Simulation summary

When CrCo3 [Pmmn, no. 59] is calculated with LDA, the mean density of states in a window of roughly ±0.2 eV centred on EF is 1.144 states/eV per atom, the spin polarisation of the electronic states near the Fermi level is -1.38 % and the maximum site-projected spin moment is 0.521 μB. We ran r2SCAN on CaFeSi2 [Cmcm, no. 63] and found that its mean density of states in a window of roughly ±0.2 eV centred on EF is 0.514 states/eV per atom and its maximum site-projected spin moment is 2.164 μB.